First-principles data

compound  symmetry  system  method  result
TiNbGe4  F222  (110) surface, 8.6 Å film  PET-OMat-S (machine-learned potential)  γ_surf 1.67 J/m^2
titanium tungsten vanadium oxide Ti2WVO8  Cm, #8  -  r²SCAN  net magnetization 0.20 Bohr magnetons per atom